First-principles data

GGA-PBEsol run on CaMg2Ag4 in I4/mmm, on the lattice of BaMg2Ag4 finished: average nearest-neighbor distance = 2.874 Å, mean distance d_avg of the 20 nearest atoms from the Ca site = 3.582 Å
r²SCAN run on Rb3NaS2 in P-4m2, no. 115, on the lattice of Cs3NaS2 finished: average nearest-neighbor distance = 3.395 Å, average Rb-site bond length (first coordination sphere) = 3.690 Å
r²SCAN run on GaAl3N2P2 in P3m1, no. 156, +1.5% biaxial strain in the (11-20) plane, other dimensions held finished: average nearest-neighbor distance = 2.079 Å, distance from aluminum to the closest atom in its first coordination shell = 1.910 Å, maximum first-shell bond length around aluminum = 2.382 Å
rev-vdW-DF2 run on nickel(II) oxide in Pca2_1, no. 29, on the lattice of SnO finished: average nearest-neighbor distance = 1.790 Å, mean distance d_avg of the 3 nearest atoms from the Ni site = 1.824 Å
r²SCAN run on Sn7SiC4 in P3m1, no. 156 finished: average nearest-neighbor distance = 2.118 Å, unit cell dimension a = 3.476 Å, lattice constant c = 25.06 Å, average Sn-site bond length (first coordination sphere) = 2.583 Å
GGA-PBEsol run on RuPt2Ni2Ga5 in P4mm, no. 99, on the lattice of RuPt2Ni2Al5 finished: average nearest-neighbor distance = 2.535 Å, mean distance d_avg of the 14 nearest atoms from the Ga site = 2.741 Å
GGA-PBEsol run on Sc3CoPt2 in P4/mmm, +1.5% biaxial strain in the (001) plane, other dimensions held finished: average nearest-neighbor distance = 2.791 Å, distance from scandium to the closest atom in its first coordination shell = 2.760 Å, maximum first-shell bond length around scandium = 3.271 Å
HSE06+D3 run on CAtN in R3m, no. 160, on the lattice of CIN finished: average nearest-neighbor distance = 1.488 Å, average At-site bond length (first coordination sphere) = 2.149 Å
GGA-PBEsol run on Mn2FeCoC4 in I-4, no. 82, -3.6% uniaxial strain along [001], other dimensions held finished: average nearest-neighbor distance = 1.804 Å, distance from iron to the closest atom in its first coordination shell = 1.796 Å, maximum first-shell bond length around iron = 1.796 Å
r²SCAN run on CoRuCuAl2 in P4mm, no. 99, +5.4% shear strain between [001] and [100] finished: average nearest-neighbor distance = 2.453 Å, distance from copper to the closest atom in its first coordination shell = 2.451 Å, maximum first-shell bond length around copper = 3.148 Å
GGA-PBEsol run on Mn3Si in Fm-3m, +1% uniaxial strain along [111], other dimensions held (remark: doubtful) finished: average nearest-neighbor distance = 2.413 Å, distance from manganese to the closest atom in its first coordination shell = 2.413 Å, maximum first-shell bond length around manganese = 2.435 Å
GGA-PBEsol run on NbMoF6 in Fm-3m (remark: doubtful) finished: average nearest-neighbor distance = 2.028 Å, mean distance d_avg of the 6 nearest atoms from the Nb site = 2.026 Å
HSE06+D3 run on WMo2S2Se4 in Cm, no. 8, -3.6% biaxial strain in the (001) plane, other dimensions held finished: average nearest-neighbor distance = 2.431 Å, distance from selenium to the closest atom in its first coordination shell = 2.476 Å, maximum first-shell bond length around selenium = 2.509 Å
rev-vdW-DF2 run on vanadium diselenide in P6_3mc, no. 186, on the lattice of TaSe2 finished: average nearest-neighbor distance = 2.533 Å, mean distance d_avg of the 6 nearest atoms from the V site = 2.534 Å
r2SCAN+D3(BJ) run on zirconium diselenide in R3m, no. 160, on the lattice of MoSe2 finished: average nearest-neighbor distance = 2.612 Å, mean distance d_avg of the 6 nearest atoms from the Zr site = 2.614 Å
r²SCAN run on AgCNSe in Pnnm, no. 58, +2.4% biaxial strain in the (010) plane, other dimensions held finished: average nearest-neighbor distance = 1.589 Å, distance from nitrogen to the closest atom in its first coordination shell = 1.169 Å, maximum first-shell bond length around nitrogen = 1.169 Å
r2SCAN+D3(BJ) run on ZrTiSe6 in P-1, no. 2, on the lattice of ZrTiTe6 finished: average nearest-neighbor distance = 2.491 Å, mean distance d_avg of the 4 nearest atoms from the Se site = 2.846 Å
r²SCAN run on Hg3Cd5S7Se in P3m1, no. 156, on the lattice of Hg3Zn5S7Se finished: average nearest-neighbor distance = 2.425 Å, mean distance d_avg of the 4 nearest atoms from the Cd site = 2.432 Å
r²SCAN run on ZrTi2C3 in Immm, no. 71, +1.2% shear strain between [100] and [001] finished: average nearest-neighbor distance = 2.186 Å, distance from titanium to the closest atom in its first coordination shell = 2.161 Å, maximum first-shell bond length around titanium = 2.252 Å
HSE06 run on Rb2CdGeSe4 in I-4, on the lattice of K2CdGeSe4 finished: average nearest-neighbor distance = 2.646 Å, average Rb-site bond length (first coordination sphere) = 3.536 Å
r²SCAN run on Ta7Ge in Pm-3, no. 200, on the lattice of V7Ge finished: average nearest-neighbor distance = 2.437 Å, average Ta-site bond length (first coordination sphere) = 2.742 Å
r²SCAN run on Mn6BGe2 in P-62m, +1.5% uniaxial strain along [11-20], other dimensions held finished: average nearest-neighbor distance = 2.390 Å, distance from boron to the closest atom in its first coordination shell = 2.202 Å, maximum first-shell bond length around boron = 2.203 Å
GGA-PBEsol run on NaBaCdAs in P4/nmm, no. 129, on the lattice of NaBaCdSb finished: average nearest-neighbor distance = 3.343 Å, mean distance d_avg of the 8 nearest atoms from the As site = 3.261 Å
r²SCAN run on AlB2-type TaB2 in P6/mmm, +3.6% shear strain between [0001] and [11-20] finished: average nearest-neighbor distance = 1.990 Å, distance from tantalum to the closest atom in its first coordination shell = 2.397 Å, maximum first-shell bond length around tantalum = 2.473 Å